Calculated properties

## RbAuC2 in P4/mmm, (110) surface, 15.8 Å film
HSE results
surface energy: 0.13 J/m2

## (110)-oriented Sb3 Y2 Zr1 surface in #139, film 12.0 angstroms in thickness
HSE results
remark: doubtful: it includes the strain energy of another functional's geometry
surface energy: 0.50 J/m2

## Ba4Bi2O in I4mm, (100) surface, 5.2 Å film
GGA-PBEsol results
surface energy: 0.43 J/m2

## TiRh3 in Pm-3m, (111) surface, 11.0 Å film
HSEsol results
remark: doubtful: it includes the strain energy of another functional's geometry
surface energy: 2.57 J/m2

## (001)-oriented Ag1 Cu1 O2 surface in #14, film 9.6 angstroms in thickness
r²SCAN results
surface energy: 1.13 J/m2

## (10-10)-oriented In2 Sn7 surface in #162, film 9.9 angstroms in thickness
LDA results
remark: doubtful: it includes the strain energy of another functional's geometry
surface energy: 0.53 J/m2

## (110)-oriented Mg1 Te3 Zn2 surface in #20, film 5.9 angstroms in thickness
PBEsol+U results
remark: doubtful: it includes the strain energy of another functional's geometry
surface energy: 0.33 J/m2

## (010)-oriented Ge10 Mo4 W1 surface in #69, film 8.2 angstroms in thickness
SevenNet-l3i5 (machine-learned potential) results
surface energy: 0.85 J/m2